First-principles data

Pr22Ca3C8Br40 (P-1) | HSE06 hybrid DFT (remark: 4f levels left out) | calculated SOC-corrected band gap: 2.34 eV
Zn16HgSr7O24 (P2/m) | HSE06 hybrid DFT | calculated SOC-corrected band gap: 2.42 eV | ρ: 6.28 g/cm3 | ΔE vs. competing phases: 83 meV/atom
IrSn6Ga23O48 (Cm) | r2SCANh | calculated SOC-corrected band gap: 1.55 eV | ρ: 6.07 g/cm3 | ΔE vs. competing phases: 16 meV/atom
Cu3AgLa4O4Se4 (P-42m) | HSE06 hybrid DFT | calculated SOC-corrected band gap: 2.40 eV
Sr8Al12AsO24I (P-43m) | HSE06 hybrid DFT | calculated SOC-corrected band gap: 2.15 eV
Ac2La6O10NF (Pm) | HSE06 hybrid DFT | calculated SOC-corrected band gap: 3.79 eV
AgBa8Li3Na4Te8F8 (Pmm2) | HSE06 hybrid DFT | calculated SOC-corrected band gap: 3.00 eV
Ta3Y8PbO21 (P1) | r2SCANh | calculated SOC-corrected band gap: 2.84 eV | ρ: 6.80 g/cm3 | ΔE vs. competing phases: 9 meV/atom